[a model fitted to full electron-phonon transport (PBEsol, on bands fitted to HSE06's)] ZnO [P4_2/mnm, tetragonal], carriers: electrons: maximum n-type power factor (direction-averaged, from a model fitted to full matrix elements) = 5.8 μW/(cm K²)
[a model fitted to full electron-phonon transport (PBEsol, on bands fitted to HSE06's)] Rb2ScInO4 [Pmma, orthorhombic]: maximum n-type power factor (direction-averaged, from a model fitted to full matrix elements) = 2.4 μW/(cm K²)
[a model fitted to full electron-phonon transport (PBEsol, on bands fitted to HSE06's, with spin-orbit coupling)] ordered Cs0.5Rb0.5Au [Fm-3m, cubic], carriers: electrons: maximum n-type power factor (direction-averaged, from a model fitted to full matrix elements) = 13 μW/(cm K²)
[a model fitted to full electron-phonon transport (PBEsol, on bands fitted to HSE06's)] MgZn5O6 [Cm, monoclinic], carriers: electrons: maximum n-type power factor (direction-averaged, from a model fitted to full matrix elements) = 5.2 μW/(cm K²)
[a model fitted to full electron-phonon transport (PBEsol, on bands fitted to HSE06's)] chalcopyrite CuAlS2, carriers: electrons: maximum n-type power factor (direction-averaged, from a model fitted to full matrix elements) = 16 μW/(cm K²)
[a model fitted to full electron-phonon transport (PBEsol, on bands fitted to HSE06's)] CsRbSe [P4/nmm, tetragonal]: maximum n-type power factor (direction-averaged, from a model fitted to full matrix elements) = 2.2 μW/(cm K²)
[a model fitted to full electron-phonon transport (PBEsol, on bands fitted to HSE06's, with spin-orbit coupling)] NaLiTe [P4/nmm, tetragonal], carriers: electrons: maximum n-type power factor (direction-averaged, from a model fitted to full matrix elements) = 5.5 μW/(cm K²)
[a model fitted to full electron-phonon transport (PBEsol, on bands fitted to HSE06's)] KNbS2 [P6_3/mmc, hexagonal], carriers: electrons: maximum n-type power factor (direction-averaged, from a model fitted to full matrix elements) = 27 μW/(cm K²)
[a model fitted to full electron-phonon transport (PBEsol, on bands fitted to HSE06's, with spin-orbit coupling)] 2H-PbI2, carriers: electrons: maximum n-type power factor (direction-averaged, from a model fitted to full matrix elements) = 3.5 μW/(cm K²)
[a model fitted to full electron-phonon transport (PBEsol, on bands fitted to HSE06's, with spin-orbit coupling)] Pb2TeI2 [P-3m1, trigonal], carriers: electrons: maximum n-type power factor (direction-averaged, from a model fitted to full matrix elements) = 6.0 μW/(cm K²)
[a model fitted to full electron-phonon transport (PBEsol, on bands fitted to HSE06's)] ordered Mg0.75Zn0.25O [Pm-3m, cubic], carriers: electrons: maximum n-type power factor (direction-averaged, from a model fitted to full matrix elements) = 5.4 μW/(cm K²)